Calculated properties

Ge5S2SeTe2 (No. 12) / PET-OMat-S (machine-learned potential) / formation energy per atom: -0.12 eV atom⁻¹
In6N2P3As (Cm) / DFT-LDA (remark: doubtful: it includes the strain energy of another functional's geometry) / formation energy per atom: -0.15 eV atom⁻¹